DFT-r2SCAN run on Y₅MgS₆ in C2/m finished: ΔH_f = -2.1 eV atom⁻¹